We ran ωB97M-V//ωB97X-D3(BJ) on gaseous ZrCl2(NH2)2 (name: diamidodichlorozirconium) and found that its N 2p component of the MO emptied upon vertical ionization is 80 %, its Cl 3p component of the MO emptied upon vertical ionization is 13 %, its Zr 4d component of the MO emptied upon vertical ionization is 7 % and its RMS radius of the orbital vacated by vertical ionization is 1.6 Å.
We ran HSE06 on a substitutional platinum impurity at the gallium site in beta-Ga2O3 (on the 4i site with 6 O neighbours at a mean 2.00 Å) (remark: a lower state may be missing) and found that its luminescence band width at 300 K for capture of a hole by the defect with charge 0 is 0.78 eV.
When CCHCCCH(C)O adsorbed on Ru(10-15) is calculated with r2SCAN+rVV10//rev-vdW-DF2 (remark: the same calculation in rev-vdW-DF2 missed its lab check), the formation energy referenced to gas-phase CH4, H2O and H2 is 7.34 eV.
When O3/β-Si3N4(0001) with 6.0 F nm⁻² and 6.0 NH nm⁻² (coverage 0.67 per nm², intact) is calculated with r2SCAN+rVV10 (remark: the gap nearly closes, so it's sensitive to the cell and method), the slab deformation energy is 0.01 eV, the adsorbate contribution to the deformation energy is 0.00 eV, the interaction energy (E_int) of the distorted fragments, adsorbate and surface is -0.36 eV, the nonlocal vdW term of the adsorption energy is -0.15 eV, the adsorption ΔZPE is 0.02 eV and the largest harmonic wavenumber of the adsorbed species is 1175 1/cm.